When a La substitutional on Zr in zirconia (ZrO₂) (space group Pca2₁) is calculated with DFT-HSE06, the zero phonon line (electron capture at charge 0) is 4.79 eV, the relaxation energy (electron capture at charge 0) is 1.51 eV, the mean phonon energy (electron capture at charge 0) is 72 meV, the lower bound on the Huang Rhys factor (electron capture at charge 0) is 21.1, the classical barrier to nonradiative capture (electron capture at charge 0) is 1.78 eV and the emission peak if radiative (electron capture at charge 0) is 3.28 eV.